DFT results

| formula | space group | case | experiment | functional | remark | result |
|---|---|---|---|---|---|---|
| Ba2InO3Cl | P4/nmm, tetragonal | - | - | BEEF-vdW | - | computed Eg (direct) 2.386 eV |
| YAsSe4 | P-1 | at 0.5 GPa | - | r2SCAN+D3(BJ) | - | computed Eg (direct) 0.846 eV |
| SrPtTeO6 | P312, trigonal | - | - | vdW-DF3-opt1 | - | computed Eg (direct) 2.307 eV |
| SnSi3 | Imm2 | +1.6% uniaxial strain along [001], other dimensions held | - | DFT-r2SCAN | - | computed Eg (direct) 0.380 eV |
| C40 chromium disilicide | P6222, hexagonal | -1.5% biaxial strain in the (0001) plane, other dimensions held | unstrained CrSi2 (P6222): smallest direct gap 0.67 eV (optical absorption) | DFT-HSE06 | - | computed Eg (direct) 1.702 eV |
| Ba4BiAsO8 | Cmmm, orthorhombic | -0.75% uniaxial strain along [100] | - | r2SCAN+D3(BJ)+SOC | - | computed Eg (direct) 2.235 eV |
| LaAlSeS | Pm, monoclinic | -0.8% biaxial strain in the (001) plane | - | DFT-HSE06 | - | computed Eg (direct) 1.368 eV |
| Mg3VO4 | P2/c | -2.4% biaxial strain in the (100) plane | - | mTASK | - | computed Eg (direct) 3.459 eV |
| ordered AlAs0.5Sb0.5 | R3m, rhombohedral | +1% uniaxial strain along [11-20], other dimensions held | - | DFT-HSE06 | - | computed Eg (direct) 1.066 eV |
| KLiCdO2 | P3m1, trigonal | - | - | r2SCAN+D4 | - | computed Eg (direct) 1.741 eV |
| Al3P2As | P-4m2, tetragonal | at 4 GPa | - | DD-RSH-CAM | - | computed Eg (direct) 2.130 eV |
| AgC2N3 | Pnma | -1% uniaxial strain along [001] | - | DFT-r2SCAN | - | computed Eg (direct) 4.091 eV |
| ordered CdS0.25Se0.75 | Pm, monoclinic | +1.6% biaxial strain in the (001) plane | - | GW (G0W0@HSE06) | - | computed Eg (direct) 1.623 eV |
| Zn3Se2Te | Imm2, orthorhombic | - | - | DFT (LDA) | - | computed Eg (direct) 1.010 eV |
| RbLiWO4 | I-4, tetragonal | -3.6% uniaxial strain along [001], other dimensions held | - | DFT-HSE06 | - | computed Eg (direct) 6.549 eV |
| Bi3AsS2Se4 | Cm | - | - | HSE06+D3(BJ) | - | computed Eg (direct) 0.577 eV; harmonic mean of the directional hole effective masses 0.287 m_e |
| CuPt-ordered GaP0.5As0.5 | R3m, rhombohedral | -0.5% biaxial strain in the (0001) plane | GaP0.5As0.5 (alloy, F-43m): smallest direct gap 2.04 eV (polycrystal, 1e+17 carriers per cm³, 300 K, electroreflectance) | TASK | - | computed Eg (direct) 2.191 eV |
| KAuBr2 | P63/mmc | on the lattice of KAuCl2 | - | DFT-HSE06 | - | computed Eg (direct) 4.544 eV |
| ordered CdSe0.5Te0.5 | I-42d, tetragonal | at 1 GPa | - | RS-DDH | - | computed Eg (direct) 1.475 eV |
| RhAsTe | P213, cubic | - | - | DFT-HSE06 | - | computed Eg (direct) 1.401 eV |
| ordered Hf0.75Zr0.25Se2 | P2/m, monoclinic | - | - | HSE12 | - | computed Eg (direct) 0.915 eV |
| silver aluminate | P63/mmc, hexagonal | +1.12% shear strain between [11-20] and [0001] | - | DSH | - | computed Eg (direct) 4.607 eV |
| SrWO4 | R-3m | - | - | QSGW | - | computed Eg (direct) 4.402 eV |
| Pb3SnO6 | R-3 | - | - | PBEsol0 | - | computed Eg (direct) 3.384 eV |
| Al7P2As3Sb2 | R3m, rhombohedral | -3% biaxial strain in the (10-10) plane | - | DFT-r2SCAN | - | computed Eg (direct) 0.727 eV |
| ZnPbP2 | P-4m2, tetragonal | - | - | LC-ωPBE | doubtful | computed Eg (direct) 4.508 eV |
| Ag2CdS4 | I41/a, tetragonal | - | - | PBE0 | - | computed Eg (direct) 1.296 eV |
| lanthanum tantalate | P4/nbm, tetragonal | - | - | EV93 | - | computed Eg (direct) 4.542 eV |
| ordered AlP0.5As0.5 | R3m, rhombohedral | - | - | M06-HF | - | computed Eg (direct) 7.106 eV |
| ZrTiSnS6 | P3m1, trigonal | +2% uniaxial strain along [11-20] | - | HSE06+D3(BJ) | - | computed Eg (direct) 1.085 eV; E(ε) − E(0) 3.510 meV/atom; longitudinal stress in uniaxial tension (+) or compression (−) 2.707 GPa |
| GaB2P2Sb | P3m1, trigonal | - | - | r2SCANh | - | computed Eg (direct) 1.139 eV |
| Ba2Mg2O2SeTe | P3m1, trigonal | - | - | r2SCAN+D3(BJ) | - | computed Eg (direct) 2.759 eV |